At the r2SCAN+D3(BJ) level, monoclinic PtNb₂S₄Se₂ (No. 12) shows a Nb–neighbour distance averaged over the 7 closest atoms of 2.542 Å. At the r2SCAN+rVV10 level, PtNb2Te6 (C2/m) shows a Nb–neighbour distance averaged over the 7 closest atoms of 2.843 Å.